Computed values

P on Si's site next to Sn on Si's site in alpha-quartz SiO2 in P3221 (net spin 1 μB at charge 0 and 0 μB at charge -1, in a metastable form at charge 0) was studied in HISS, where its mass-weighted atomic displacement between the relaxed 0 and -1 charge states equals 7.32 amu^½ Å and its peak atomic displacement for the 0/-1 charge-state pair equals 0.94 Å.